Task: estimate the r²SCAN result for a Zn atom (bonded to 3 O; to 4 O without the defect; 1.91 Å from the defect) at an O vacancy holding one H (charge +1; as H on metal; the missing O was bonded to 1 In and 3 Zn; nearest metals Zn at 1.9 Å, Zn at 2.3 Å, In at 2.6 Å, Zn at 2.9 Å and Ga at 3.2 Å) in amorphous InGaZnO₄ cooled from the melt at 270 K/ps (remark: not checked against measurements; a learned potential made the glass; includes a lasting rearrangement of the glass; without the cell's charged background, about 0.2 eV higher per unit of positive charge; with the core hole its sign may differ).
Answer: Zn 1s binding energy shift in the initial-state approximation, relative to the Zn mean in the pristine film 0.54 eV and Zn 1s binding energy shift in the initial-state approximation, relative to the same atom without the defect 0.73 eV

Task: estimate the r²SCAN on HSE06 geometries result for Cl replacing C next to a C vacancy in 4H-SiC (4H polytype, charge +2, spin 1/2, on the quasi-cubic site of C and the quasi-cubic site of C, about C1 symmetry, nucleus: Si with 3 C at 1.87 to 1.90 Å and 1 Si at 2.65 Å, with the most spin) (remark: the isotropic part lacks core polarization).
Answer: isotropic ²⁹Si hyperfine parameter A_iso -262 MHz and silicon-29 dipolar hyperfine coupling constant (A∥ − A_iso)/2 -31.7 MHz

Q: What does harmonic transition-state theory on r²SCAN+rVV10//rev-vdW-DF2 give for c-[C(CH)CHCHCHCH]* + O* → c-[C(C)CHCHCHCH]* + OH* on Rh(211) (remark: the same calculation in rev-vdW-DF2 missed its lab check on barriers; the slab's lower magnetic state isn't used)?
A: The log10 k_fwd (s⁻¹ per site, unit coverages) at 200 °C is 5.3, the log10 k_fwd (s⁻¹ per site, unit coverages) at 300 °C is 6.6, the log10 k_fwd (s⁻¹ per site, unit coverages) at 400 °C is 7.6 and the log10 of the backward rate constant in site⁻¹ s⁻¹ at 300 °C and unit coverages is 1.5.

Task: estimate the ωB97M-V/C-PCM//B3LYP-D4 result for the splitting of the silicon model compound Si(OH)₃-SiH₃ at the Si-Si bond by the OH⁻ anion in water (4 additional explicit water molecules, 1 M etchant, associative mechanism) (remark: this method missed its lab check).
Answer: ΔG of the reactant complex vs. separated reactants (25 °C) -25.1 kJ mol⁻¹, Gibbs free energy of the first transition state (Si-O bond formation) relative to the separated reactants at 25 °C 28.0 kJ mol⁻¹, relative Gibbs energy of the intermediate adduct (25 °C, separated reactants taken as zero) 9.0 kJ mol⁻¹, ΔG(separated reactants → TS2) at 25 °C (H transfer with Si–Si bond breaking) 15.3 kJ mol⁻¹ and relative free energy of the product complex (PC) at 25 °C, with the sum of the isolated reactants set to zero -123.2 kJ mol⁻¹

Task: estimate the HSE06 on r²SCAN geometries result for slip by 1/3[01-1-1] on (01-12) in Al2O3 in R-3c (between atomic planes 1.35 Å apart) (remark: not checked against measurements).
Answer: γ_us (normal relaxation only) 4385 mJ/m²

Task: estimate the LAK on r²SCAN geometries result for a Zn atom (bonded to 4 O at 1.90 to 2.06 Å) (the higher in coupling of 2 such) in amorphous mixed oxide of indium, gallium and zinc in the atomic proportions 5:1:6 (quenched, defect-free, sample ID 2) (remark: such values missed their lab check; a learned potential made the glass).
Answer: ⁶⁷Zn C_Q 21.8 MHz

Q: What does PBE0-D3(BJ)//ωB97X-D3(BJ) give for the gas-phase ion-pair formation e⁻ + ZnMe(OEt) → ZnMe⁻ + OEt⁺ (rearranged) + e⁻ (remark: not checked against measurements)?
A: The thermodynamic threshold (T = 0 K) is 9.15 eV.

Task: estimate the B3LYP-D4/C-PCM result for the first transition state in the aqueous cleavage of the Si-O bond of Si(OH)2(O⁻)-OSiH3 (a cluster model of SiO2 in an alkali) by H3PO4 (3 further explicit waters, etchant at 1 mol/L, associative path; at this point: Si-O forms).
Answer: Si–O(leaving group) distance 1.685 Å, magnitude of the imaginary frequency ν‡ 118 1/cm, forming Si–O bond distance 2.202 Å and angle θ between the incipient bond and the bond to the leaving group (LG) 175 degrees